Relaxed structures from a DFT study of Al(EtCp) adsorbed on Al/Ru-terminated RuAl(110)

They can include metastable forms and reference structures, such as a clean host or a free molecule. Learned potentials proposed many of the starting structures, and made any amorphous part.

A slab (Al33C7H9Ru32), relaxed in rev-vdW-DF2 with the first 32 atoms held:
81
Lattice="10.3674 0 0 -3.4558 9.7744 0 0 0 25" pbc="T T F"
Ru 0.864 1.222 6
Al 3.456 1.222 6
Ru 6.048 1.222 6
Al 8.639 1.222 6
Al 0 3.665 6
Ru 2.592 3.665 6
Al 5.184 3.665 6
Ru 7.776 3.665 6
Ru -0.864 6.109 6
Al 1.728 6.109 6
Ru 4.32 6.109 6
Al 6.912 6.109 6
Al -1.728 8.553 6
Ru 0.864 8.553 6
Al 3.456 8.553 6
Ru 6.048 8.553 6
Al 0 0 8.116
Ru 2.592 0 8.116
Al 5.184 0 8.116
Ru 7.776 0 8.116
Ru -0.864 2.444 8.116
Al 1.728 2.444 8.116
Ru 4.32 2.444 8.116
Al 6.912 2.444 8.116
Al -1.728 4.887 8.116
Ru 0.864 4.887 8.116
Al 3.456 4.887 8.116
Ru 6.048 4.887 8.116
Ru -2.592 7.331 8.116
Al 0 7.331 8.116
Ru 2.592 7.331 8.116
Al 5.184 7.331 8.116
Ru 0.854 1.222 10.202
Ru 6.049 1.218 10.216
Al 8.636 1.218 10.22
Al 0.001 3.675 10.22
Ru 2.594 3.672 10.203
Al 5.189 3.67 10.187
Ru 7.78 3.662 10.21
Ru -0.865 6.11 10.212
Al 1.723 6.104 10.229
Ru 4.319 6.114 10.207
Al 6.911 6.105 10.215
Ru 6.049 8.548 10.208
Al -1.726 8.552 10.19
Ru 0.872 8.55 10.216
Al 3.462 8.553 10.208
Al 3.453 1.218 10.253
Al 5.156 0.019 12.327
Al 10.336 0.016 12.339
Al 1.735 2.44 12.257
Ru -0.865 2.456 12.305
Ru 4.352 2.501 12.348
Ru 0.846 4.879 12.337
Al 3.429 4.911 12.335
Ru 6.024 4.856 12.297
Al 8.608 4.907 12.337
Al 5.215 7.308 12.343
Ru -2.572 7.362 12.291
Ru 2.614 7.356 12.301
Ru 4.308 9.75 12.307
Al 6.934 2.423 12.355
Al 0.027 7.318 12.351
Ru -0.91 9.729 12.361
Al 3.357 1.314 14.282
H 1.271 4.551 14.618
H 0.111 2.348 14.886
H -0.275 4.751 15.495
C 0.725 4.305 15.563
C 0.633 2.795 15.763
C 1.948 2.099 15.971
H 3.464 3.753 15.991
H -2.114 9.715 16.003
C 2.128 0.687 16.091
C 3.238 2.694 16.087
C 3.513 0.417 16.31
C 4.204 1.661 16.302
H 5.275 1.804 16.41
H 1.271 4.802 16.38
H 0.505 9.207 16.421
H -0.017 2.574 16.628

A slab (Al33C7H9Ru32), relaxed in rev-vdW-DF2 with the first 32 atoms held:
81
Lattice="10.3674 0 0 -3.4558 9.7744 0 0 0 25" pbc="T T F"
Ru 0.864 1.222 6
Al 3.456 1.222 6
Ru 6.048 1.222 6
Al 8.639 1.222 6
Al 0 3.665 6
Ru 2.592 3.665 6
Al 5.184 3.665 6
Ru 7.776 3.665 6
Ru -0.864 6.109 6
Al 1.728 6.109 6
Ru 4.32 6.109 6
Al 6.912 6.109 6
Al -1.728 8.553 6
Ru 0.864 8.553 6
Al 3.456 8.553 6
Ru 6.048 8.553 6
Al 0 0 8.116
Ru 2.592 0 8.116
Al 5.184 0 8.116
Ru 7.776 0 8.116
Ru -0.864 2.444 8.116
Al 1.728 2.444 8.116
Ru 4.32 2.444 8.116
Al 6.912 2.444 8.116
Al -1.728 4.887 8.116
Ru 0.864 4.887 8.116
Al 3.456 4.887 8.116
Ru 6.048 4.887 8.116
Ru -2.592 7.331 8.116
Al 0 7.331 8.116
Ru 2.592 7.331 8.116
Al 5.184 7.331 8.116
Ru 0.862 1.227 10.208
Al 3.449 1.221 10.207
Ru 6.039 1.225 10.216
Al 8.637 1.222 10.189
Al 0.001 3.67 10.215
Ru 2.593 3.66 10.207
Al 5.189 3.671 10.229
Ru 7.777 3.664 10.212
Ru -0.869 6.113 10.21
Al 1.722 6.104 10.188
Ru 4.317 6.103 10.202
Al 6.91 6.099 10.22
Al -1.724 8.557 10.22
Ru 0.864 8.556 10.216
Ru 6.058 8.553 10.202
Al 3.459 8.557 10.253
Ru 2.604 0.024 12.308
Ru 4.296 2.418 12.3
Ru 9.483 2.411 12.29
Al 1.697 2.465 12.343
Al -1.696 4.867 12.335
Ru 0.887 4.918 12.298
Al 3.482 4.863 12.334
Ru 6.066 4.896 12.339
Ru 2.56 7.275 12.347
Al 5.177 7.335 12.256
Ru 7.778 7.319 12.304
Al -3.424 9.758 12.341
Al 1.756 9.756 12.328
Ru 7.822 0.046 12.363
Al 6.885 2.457 12.352
Al -0.022 7.35 12.354
Al 3.562 8.467 14.281
H 5.668 5.21 14.593
H 6.801 7.427 14.871
H 7.222 5.025 15.461
C 6.216 5.458 15.537
C 6.288 6.967 15.747
H 3.47 5.965 15.922
C 4.961 7.641 15.964
H 8.992 0.032 16.062
C 3.68 7.024 16.05
C 4.76 9.046 16.12
C 2.698 8.036 16.284
C 3.369 9.29 16.332
H 5.679 4.947 16.352
H 1.627 7.874 16.375
H 6.361 0.489 16.469
H 6.936 7.191 16.612

A slab (Al33C7H9Ru32), relaxed in rev-vdW-DF2 with the first 32 atoms held:
81
Lattice="10.3674 0 0 -3.4558 9.7744 0 0 0 25" pbc="T T F"
Ru 0.864 1.222 6
Al 3.456 1.222 6
Ru 6.048 1.222 6
Al 8.639 1.222 6
Al 0 3.665 6
Ru 2.592 3.665 6
Al 5.184 3.665 6
Ru 7.776 3.665 6
Ru -0.864 6.109 6
Al 1.728 6.109 6
Ru 4.32 6.109 6
Al 6.912 6.109 6
Al -1.728 8.553 6
Ru 0.864 8.553 6
Al 3.456 8.553 6
Ru 6.048 8.553 6
Al 0 0 8.116
Ru 2.592 0 8.116
Al 5.184 0 8.116
Ru 7.776 0 8.116
Ru -0.864 2.444 8.116
Al 1.728 2.444 8.116
Ru 4.32 2.444 8.116
Al 6.912 2.444 8.116
Al -1.728 4.887 8.116
Ru 0.864 4.887 8.116
Al 3.456 4.887 8.116
Ru 6.048 4.887 8.116
Ru -2.592 7.331 8.116
Al 0 7.331 8.116
Ru 2.592 7.331 8.116
Al 5.184 7.331 8.116
Ru 0.854 1.226 10.215
Al 3.452 1.22 10.19
Ru 6.044 1.227 10.21
Al 8.631 1.219 10.207
Al 0.008 3.675 10.23
Ru 2.595 3.664 10.214
Al 5.185 3.671 10.215
Ru 7.778 3.659 10.205
Ru -0.866 6.107 10.204
Al 1.725 6.096 10.219
Ru 4.314 6.112 10.211
Al 6.905 6.103 10.188
Ru 0.877 8.551 10.205
Al 3.462 8.56 10.215
Ru 6.048 8.556 10.214
Al -1.723 8.559 10.253
Ru 7.785 0.021 12.309
Ru 4.3 2.411 12.289
Ru 9.48 2.418 12.295
Al 1.7 2.458 12.349
Al 6.882 2.465 12.345
Al -1.703 4.864 12.324
Ru 0.886 4.899 12.35
Al 3.485 4.867 12.346
Ru 6.069 4.916 12.298
Al -0.001 7.336 12.268
Ru 2.603 7.321 12.291
Ru 7.749 7.275 12.344
Al -3.43 9.755 12.327
Al 1.756 9.757 12.346
Ru 2.634 0.048 12.363
Al 5.169 7.349 12.353
Al -1.634 8.449 14.286
H 0.634 5.459 14.518
H -1.766 5.129 15.275
H 0.442 3.981 15.519
C 0.381 5.077 15.544
H 0.873 7.87 15.836
C -1.008 5.537 15.97
C -0.187 8.034 16.017
C -1.191 7.026 16.067
H 3.153 0.497 16.152
H 1.173 5.454 16.209
C -2.445 7.693 16.243
C -0.807 9.309 16.181
H 6.951 7.205 16.284
C -2.208 9.097 16.329
H 0.49 0.094 16.445
H -1.246 5.097 16.955

A slab (Al33C7H9Ru32), relaxed in rev-vdW-DF2 with the first 32 atoms held:
81
Lattice="10.3674 0 0 -3.4558 9.7744 0 0 0 25" pbc="T T F"
Ru 0.864 1.222 6
Al 3.456 1.222 6
Ru 6.048 1.222 6
Al 8.639 1.222 6
Al 0 3.665 6
Ru 2.592 3.665 6
Al 5.184 3.665 6
Ru 7.776 3.665 6
Ru -0.864 6.109 6
Al 1.728 6.109 6
Ru 4.32 6.109 6
Al 6.912 6.109 6
Al -1.728 8.553 6
Ru 0.864 8.553 6
Al 3.456 8.553 6
Ru 6.048 8.553 6
Al 0 0 8.116
Ru 2.592 0 8.116
Al 5.184 0 8.116
Ru 7.776 0 8.116
Ru -0.864 2.444 8.116
Al 1.728 2.444 8.116
Ru 4.32 2.444 8.116
Al 6.912 2.444 8.116
Al -1.728 4.887 8.116
Ru 0.864 4.887 8.116
Al 3.456 4.887 8.116
Ru 6.048 4.887 8.116
Ru -2.592 7.331 8.116
Al 0 7.331 8.116
Ru 2.592 7.331 8.116
Al 5.184 7.331 8.116
Ru 0.866 1.215 10.205
Al 3.463 1.232 10.23
Ru 6.051 1.221 10.214
Al 8.641 1.228 10.215
Al -0.007 3.659 10.188
Ru 2.59 3.664 10.203
Al 5.18 3.652 10.219
Ru 7.77 3.669 10.211
Ru -0.863 6.112 10.214
Ru 4.333 6.108 10.205
Al 6.918 6.117 10.215
Al -1.737 8.55 10.207
Ru 0.853 8.557 10.215
Al 3.451 8.551 10.189
Ru 6.043 8.558 10.209
Al 1.733 6.116 10.253
Al 5.155 0.015 12.349
Al 10.337 0.021 12.345
Al 1.752 2.421 12.324
Al 6.941 2.423 12.346
Ru -0.843 2.472 12.299
Ru 0.837 4.831 12.343
Al 3.454 4.893 12.268
Ru 6.059 4.878 12.291
Al 0.025 7.311 12.327
Al 5.212 7.314 12.345
Ru -2.583 7.352 12.309
Ru -0.888 9.749 12.295
Ru 4.299 9.742 12.288
Ru 4.341 2.456 12.35
Al 8.625 4.906 12.353
Ru 2.634 7.38 12.363
Al 1.82 6.006 14.285
H 4.085 3.016 14.509
H 1.686 2.689 15.273
H 3.891 1.535 15.507
C 3.834 2.631 15.535
H 4.333 5.423 15.826
C 2.447 3.095 15.966
C 3.274 5.589 16.011
C 2.269 4.584 16.065
H 3.164 7.828 16.145
H 4.628 3.005 16.199
C 1.017 5.253 16.245
C 2.658 6.866 16.177
H 0.044 4.768 16.291
C 1.257 6.657 16.33
H 0.501 7.43 16.448
H 2.212 2.654 16.952

A slab (Al33C7H9Ru32), relaxed in rev-vdW-DF2 with the first 32 atoms held:
81
Lattice="10.3674 0 0 -3.4558 9.7744 0 0 0 25" pbc="T T F"
Ru 0.864 1.222 6
Al 3.456 1.222 6
Ru 6.048 1.222 6
Al 8.639 1.222 6
Al 0 3.665 6
Ru 2.592 3.665 6
Al 5.184 3.665 6
Ru 7.776 3.665 6
Ru -0.864 6.109 6
Al 1.728 6.109 6
Ru 4.32 6.109 6
Al 6.912 6.109 6
Al -1.728 8.553 6
Ru 0.864 8.553 6
Al 3.456 8.553 6
Ru 6.048 8.553 6
Al 0 0 8.116
Ru 2.592 0 8.116
Al 5.184 0 8.116
Ru 7.776 0 8.116
Ru -0.864 2.444 8.116
Al 1.728 2.444 8.116
Ru 4.32 2.444 8.116
Al 6.912 2.444 8.116
Al -1.728 4.887 8.116
Ru 0.864 4.887 8.116
Al 3.456 4.887 8.116
Ru 6.048 4.887 8.116
Ru -2.592 7.331 8.116
Al 0 7.331 8.116
Ru 2.592 7.331 8.116
Al 5.184 7.331 8.116
Ru 0.866 1.218 10.209
Al 3.459 1.222 10.19
Ru 6.056 1.218 10.219
Al 8.646 1.222 10.209
Al -0.006 3.66 10.217
Ru 2.58 3.664 10.203
Ru 7.775 3.661 10.216
Ru -0.86 6.108 10.212
Al 1.729 6.118 10.215
Ru 4.322 6.111 10.2
Al 6.917 6.113 10.189
Al 3.452 8.547 10.226
Al -1.726 8.55 10.215
Ru 0.863 8.553 10.215
Ru 6.049 8.558 10.204
Al 5.18 3.66 10.254
Ru 2.614 0.034 12.293
Ru 7.795 0.022 12.302
Ru 9.492 2.423 12.308
Al 1.697 2.462 12.344
Al 6.884 2.464 12.333
Ru 0.855 4.903 12.296
Al 3.454 4.881 12.26
Ru 6.073 4.947 12.348
Ru 2.577 7.316 12.334
Ru 7.758 7.305 12.295
Al 5.163 7.356 12.317
Al -3.427 9.755 12.342
Ru 4.276 2.397 12.365
Al -1.712 4.869 12.352
Al -0.024 7.353 12.351
Al 1.756 9.758 12.359
Al 5.057 3.77 14.284
H 3.242 6.628 14.577
H 5.276 7.849 15.432
C 3.528 6.562 15.667
H 3.777 8.711 15.816
H 2.527 3.794 15.918
C 4.221 5.257 15.927
C 3.591 3.984 16.04
H 6.398 5.803 16.023
C 4.35 7.796 16.027
C 5.625 5.042 16.089
H 2.564 6.565 16.201
C 4.586 2.996 16.305
C 5.851 3.653 16.336
H 4.411 1.931 16.431
H 6.818 3.183 16.5
H 4.628 7.792 17.092
